Simulation summary

Task: estimate the r²SCAN result for InNiGd (P-62m).
Answer: magnetic moment per atom 2.49 Bohr magnetons per atom